[DFT-r2SCAN] BaRuIrO6 (P312), at 600 K: lattice thermal conductivity along the a axis within a single 100 nm grain = 2.9 W/m-K, grain-interior phonon thermal conductivity parallel to b at 100 nm grain size = 2.9 W/m-K, lattice contribution to the thermal conductivity along c within one grain of size 100 nm = 1.1 W/m-K
[DFT-r2SCAN] Ge2O6Ti (C2/c), temperature: 300 K: lattice thermal conductivity along the a axis within a single 100 nm grain = 2.3 W/m-K, grain-interior phonon thermal conductivity parallel to b at 100 nm grain size = 2.2 W/m-K, lattice contribution to the thermal conductivity along c within one grain of size 100 nm = 4.3 W/m-K